Calculated properties

formula & space group & case & theory & result & experiment \\
\hline
β-Y2Si2O7 & C2/m & Ba substituting for Y, 1 in 6 & mTASK & net spin magnetisation per cell 1 Bohr magnetons; largest on-site spin moment 0.247 Bohr magnetons & - \\
KTaO$_3$ & C2/m, No. 12 & Ge at the Ta position, 1 in 6 & DFT (PBEsol) & computed maximum bandgap in the neighbourhood of the Fermi energy 3.284 eV; computed energy separation between the highest filled and lowest empty states 0.495 eV & undoped KTaO3 (Pm-3m): band gap = 3.42 eV \\
CaRuP(100) surface & P4/nmm, No. 129 & 12.1 Å film & DFT (PBEsol) & computed bandgap 0.00 eV & - \\
Ba$_2$PtZn$_3$Ga$_4$ & P$\bar{4}$m2, No. 115 & - & r2SCAN meta-GGA & lattice constant a 4.504 Å; c lattice constant 10.73 Å & - \\
Co$_6$Ni$_3$Cu & Amm2, No. 38 & - & r2SCAN meta-GGA & density of states within about 0.4 eV of the Fermi energy 0.770 states/eV per atom; spin polarization P close to the Fermi level -64.17 %; largest on-site spin moment 1.989 Bohr magnetons & - \\
YIr$_3$B$_2$ & P6/mmm, No. 191 & - & rSCAN & computed bandgap 0.00 eV & - \\
CaLaIrCu(010) surface & Amm2, No. 38 & 10.1 Å film & BEEF-vdW & density of states within about 0.2 eV of the Fermi energy 0.701 states/eV per atom & - \\
TaPd$_3$ & P6$_3$/mmc, No. 194 & - & r2SCAN meta-GGA & K$_0$ 227 GPa & - \\
HfMo$_2$N$_3$(10$\bar{1}$0) surface & P6$_3$22, No. 182 & 8.7 Å film & DFT (PBEsol) & density of states within about 0.2 eV of the Fermi energy 0.472 states/eV per atom & - \\
CuInSTe & Cc, No. 9 & - & DFT (PBEsol) & computed bandgap 0.16 eV & - \\
Hf$_2$NbC$_3$ & P$\bar{3}$m1, No. 164 & neutral missing C atom (next to 3 Hf and 3 Nb), 24-atom cell, from the pure elements & DFT (PBEsol) & E$_f$ 1.11 eV & - \\
YbHg(110) surface & Pm$\bar{3}$m, No. 221 & 7.8 Å film & PET-OMat-S (machine-learned potential) & surface energy per unit area 0.84 J m-2 & - \\
Ti$_7$Nb$_3$(110) surface & C2/m, No. 12 & 13.0 Å film & DFT (PBEsol) & density of states within about 0.2 eV of the Fermi energy 1.515 states/eV per atom & - \\
PdTeI(001) surface & P4$_2$/mmc, No. 131 & 8.4 Å film & HSE12 & work function Φ 4.89 eV & - \\
Ca$_2$Ir$_2$In & - & (100) surface slab, about 10 Å thick (on the ordered crystal's own axes), with Y for the outermost Ca & DFT (PBEsol) & work function Φ 3.43 eV & - \\
RhIn$_2$(101) surface & I4/mcm, No. 140 & 8.6 Å film & r2SCAN meta-GGA & work function Φ 4.43 eV & - \\